First-principles data

formula & case & method & remark & result \\
\hline
V_O near an interface of HfO$_{2}$/SiO$_{2}$/Si(001) & 3.6 Å into the amorphous HfO2 from interface 3, the second interface of SiO2 with HfO2, at a site bonded to 3 Hf, Fermi level at the VBM of Si, against O2 molecules & hybrid DFT (HSE06) & one site in one model; not converged with the cell's size; a lower structure may be missing; not checked against measurements & formation energy (charge +2) 5.18 eV \\
uncovered, distorted (100) face of TaN in its cubic phase & F atom (bonded to B) of intact adsorbed BF3, coverage 0.65 per nm² & PBEsol ΔSCF on r2SCAN+rVV10 geometries & not checked against measurements; the thin slab distorts; the surface is metastable, as it has a lower form; the slab is probably too thin, so it may be 0.4 eV off & core-level F 1s binding-energy shift (relative to F bonded to B in gaseous BF3, after adding the adsorbate-free surface's work function) -4.24 eV \\